Formula; Symmetry; System; Method; Remark; Result
Ta2N; P-31m; vacancy-mediated bismuth diffusion, on Ta's site, paired with a vacancy of Ta; r²SCAN; -; "QTAIM charge of Bi in the ground-state configuration -0.46 e; local magnetic moment on Bi in the most stable configuration 0 μB; relaxation volume in the lowest-energy state 5.2 Å3; shortest Bi-Ta distance in the lowest-energy state 2.66 Å; shortest Bi-N distance in the lowest-energy state 2.96 Å"
NiAl; Pm-3m; bismuth-for-aluminum substitution; r²SCAN; -; "Bi Bader charge -0.21 e; Bi magnetic moment 0 μB; V_rel 12.7 Å3; d_min(Bi-Ni) 2.60 Å; d_min(Bi-Al) 2.95 Å"
additional bismuth atom in the amorphous W39Si23N38 matrix; -; relaxed from the largest voids, mean over sites; r²SCAN; a learned potential made the glass; "Bader charge of Bi at its equilibrium site 0.74 e; Bader volume of Bi at its equilibrium site 21.3 Å3; Bi magnetic moment at the energy minimum 0 μB; dNN of Bi at its relaxed site 2.42 Å"
Os; P6_3/mmc; substitutional bismuth impurity; r²SCAN; -; "Bi Bader charge 0.64 e; Bi magnetic moment 0 μB; V_rel 8.1 Å3; d_min(Bi-Os) 2.77 Å"
MoSi2; I4/mmm; vacancy-mediated bismuth diffusion, on Si's site, paired with a vacancy of Si; r²SCAN; -; "QTAIM charge of Bi in the ground-state configuration -0.03 e; local magnetic moment on Bi in the most stable configuration 0 μB; relaxation volume in the lowest-energy state 9.9 Å3; shortest Bi-Mo distance in the lowest-energy state 2.67 Å; shortest Bi-Si distance in the lowest-energy state 2.82 Å"
additional bismuth atom in the amorphous Ni60Nb40 matrix; -; relaxed from the largest voids, mean over sites; r²SCAN; a learned potential made the glass; "Bader charge of Bi at its equilibrium site -0.27 e; Bader volume of Bi at its equilibrium site 20.9 Å3; Bi magnetic moment at the energy minimum 0 μB; dNN of Bi at its relaxed site 2.52 Å"
TiSi; Pnma; vacancy-mediated bismuth diffusion, on Si's site, paired with a vacancy of Si, axes b < c < a; r²SCAN; -; "QTAIM charge of Bi in the ground-state configuration -1.11 e; local magnetic moment on Bi in the most stable configuration 0.02 μB; relaxation volume in the lowest-energy state 9.1 Å3; shortest Bi-Ti distance in the lowest-energy state 2.65 Å; shortest Bi-Si distance in the lowest-energy state 2.65 Å"